{"formula": "Sb4SSeTe4", "sg": "Pm", "xc": "HISS", "calculated smallest direct gap [eV]": 0.882}
{"formula": "SiGe", "sg": "#187", "xc": "PBEsol", "V/N [Å3/atom]": 21.2}
{"formula": "YAuGa", "sg": "P63/mmc", "xc": "BEEF-vdW", "minimum optical phonon frequency ω_min at the Γ point (imaginary modes negative) [cm^-1]": 32.99}
{"formula": "NbW2S4Te2", "sg": "#8", "case": "at 4.5 GPa", "xc": "r2SCAN+D3(BJ)", "V/N [Å3/atom]": 19.2}
{"formula": "Ge3Pb3C2", "sg": "R3m", "xc": "HSE03", "calculated energy gap [eV]": 0.00}
{"formula": "PdAuZn", "sg": "#8", "xc": "PET-OMat-S (machine-learned potential)", "remark": "without LO-TO splitting", "top zone-centre optical mode [cm^-1]": 180}
{"formula": "NbAu2", "sg": "#139", "xc": "PBEsol", "formation energy [eV per atom]": -0.17}
{"formula": "GaAlB2N4", "sg": "#6", "xc": "PBEsol", "bulk modulus B0 [GPa]": 265}
{"formula": "Pt2AgGa2", "sg": "#164", "xc": "r2SCAN-L", "formation energy [eV per atom]": -0.40}
{"formula": "VCrRu2", "sg": "#123", "xc": "BLYP", "V/N [Å3/atom]": 14.1}
{"formula": "InAl5N4Sb2", "sg": "#146", "xc": "PBEsol", "single-crystal elastic constant C33 [GPa]": 129.9, "single-crystal elastic constant C44 [GPa]": 16.39, "Poisson's ratio (Hill)": 0.345, "longitudinal wave velocity of the polycrystalline aggregate [km s⁻¹]": 5.363, "transverse wave speed cT in a polycrystalline solid [km s⁻¹]": 2.610, "ΘD (elastic) [K]": 335.0}
{"formula": "YHfNb2Ge2", "sg": "P4mm", "xc": "r2SCAN", "density of electronic states g(E) within roughly 0.2 eV on either side of the Fermi level [states/eV per atom]": 0.655, "orientationally averaged unscreened plasma frequency [eV]": 3.576, "basal-plane Drude plasma energy ħω_p [eV]": 3.693, "intraband plasma frequency ωp (E ∥ c) [eV]": 3.330, "⟨ρλ⟩ (orientational average) [10⁻¹⁶ Ω m²]": 15.88, "in-plane ρ0 × λ (⊥ c) [10⁻¹⁶ Ω m²]": 14.74}